compound, case, functional, remark, "electronic adsorption energy ΔE_ads, exothermic negative [eV]"
MgCp2 adsorbed on α-cristobalite SiO2(101) with 2.4 OSiMe3 and 2.4 OH per nm², "intact molecule, surface coverage 0.61 nm^-2", rev-vdW-DF2//r2SCAN+rVV10, not checked against measurements; one of several forms of this termination, -0.41